{"compound": "reconstructed clean β-Ga2O3(010) surface after adsorption of 7.3 HF molecules per nm²", "system": "reaction HF(g) → HF(surface, split or whole), 1.37 nm² supercell", "method": "rev-vdW-DF2//r²SCAN+rVV10", "remark": "not checked against measurements; a rebuilt layer, which a real surface needn't reach", "mean reaction energy between zero coverage and this coverage [eV]": -1.60, "coverage-averaged reaction energy, 5.1 nm⁻² → this coverage [eV]": -1.18}
{"compound": "CH3CC adsorbed on the Mo (110) facet", "method": "rev-vdW-DF2", "remark": "this method missed its lab check", "formation energy relative to CH4(g) and H2(g) [eV]": 1.47}
{"compound": "[Au(C3H3O4)(OH)]- in aqueous media", "system": "linear, singlet, ligand bound by 1 carboxyl O, protonated at carboxyl O; ligand, in any protonation state: malonate", "method": "B3LYP-D4/C-PCM with no outer waters", "max. harmonic vib. freq. [cm⁻¹]": 3784}
{"compound": "a-InGaZnO4 (cooling rate 3 K/ps)", "system": "H atom (neighbours Zn at 1.67 Å (which has 4 O), Zn at 1.71 Å (3 O); nearest O at 2.26 and 2.35 Å) with the most spin in its sphere at interstitial H (charge 0; as H on metal; nearest metals Zn at 1.7 Å, Zn at 1.7 Å, Ga at 2.8 Å, In at 3.1 Å and In at 3.2 Å)", "method": "HSE06 on r²SCAN geometries", "remark": "a learned potential made the glass; the structure isn't a minimum in HSE06; this form is never the stable one in HSE06", "atomic s spin population ρs in the PAW sphere [electrons]": 0.200}
{"compound": "amorphous SiO2 with a surface OH density of 4.1 nm⁻²", "system": "C atom (in C7H6O; bonded to H and 2 C; one of 5 alike) of reacted benzaldehyde (inserted into a surface Si-O bond), surface concentration Γ = 0.69 nm⁻²", "method": "HSE06 ΔSCF on r²SCAN+rVV10 geometries", "remark": "its lab check passed, but had no case like this; one small patch, and a learned potential made the glass; the surface is metastable, as it has a lower form; other products may be lower", "C 1s core-electron binding energy (CEBE) from the adsorbate-free substrate's vacuum level on a scale anchored to one measured line [eV]": 290.22}
{"compound": "clean (100) surface of TiN", "system": "reaction BuCHCH2 → C6H11* + H* (by C-H scission, on the surface's metal atoms; BuCHCH2 = 1-hexene), 1.16 nm² slab cell, gas phase at 10 Pa", "method": "transition-state theory on r²SCAN+rVV10", "remark": "this method missed its lab check on sticking probabilities; assumes that the H is carried off; crowded by its periodic images", "log10 of the site-normalised net rate (s⁻¹) at 150 °C, parallel reactions not considered": -4.6, "log10 of the site-normalised net rate (s⁻¹) at 250 °C, parallel reactions not considered": -3.9, "log10 of the site-normalised net rate (s⁻¹) at 350 °C, parallel reactions not considered": -3.4, "log10 of the site-normalised net rate (s⁻¹) at 450 °C, parallel reactions not considered": -3.0}
{"compound": "gas-phase fragmentation [Si5H12]⁺ → [Si(SiH3)3]⁺ + SiH3", "method": "ωB97M-V//ωB97X-D3(BJ)", "remark": "not checked against measurements", "fragmentation energy at 0 K [eV]": 1.50}
{"compound": "Σ49 (853)[-111] symmetric tilt grain boundary in bcc W", "method": "DFT-r2SCAN", "largest interstitial void radius, measured to the nearest nucleus [angstrom]": 2.12}